DFT results

Crystal & Space group & Method & Bulk modulus B_0 [GPa] \\
\hline
tetragonal RbMnP & P4/nmm & r2SCAN+rVV10 & 29 \\
monoclinic CaMg15Si8 & Pm & r2SCAN & 58 \\